At the DFT (r2SCAN) level, interstitial Fe in organosilicate glass (SiCOH) with a CH3/Si ratio of 2/3 (net charge 0, mean of per-cell minimum-energy sites) (remark: this method missed its lab check; the glass is a bond-switching model) shows a distance from Fe to its nearest atom of 1.62 Å. At the DFT-PBEsol level, Al-site Fe impurity at the 60° dislocation (b = 1/2⟨110⟩) in aluminum (Fm-3m) (dislocation with b = 1/2⟨110⟩ lying along ⟨110⟩ in the (111) slip plane, defect–image distance 8.5 Å along the line) shows a distance from Fe to its nearest atom (in the bulk) of 2.72 Å, a Löwdin charge of Fe (in the bulk) of 0.48 e and a Hirshfeld moment of Fe (in the bulk) of 0.22 μB. At the DFT (r2SCAN) level, an extra Fe atom in amorphous Al2O3 (charge +1, mean over cells' lowest sites) (remark: this method missed its lab check; a learned potential made the glass) shows a distance from Fe to its nearest atom of 1.98 Å.